Calculated properties

| Compound | System | Method | Remark | E_f at the most stable site (q = +1) [eV] |
|---|---|---|---|---|
| H interstitial in an amorphous In-Ge mixed oxide (In:Ge = 5:1 by moles of metal) | 155-atom sample no. 2, Fermi level at the conduction band minimum, against ½H2 | HISS | a learned potential made the glass; not checked against measurements; corrected for the glass's own relaxation | -1.59 |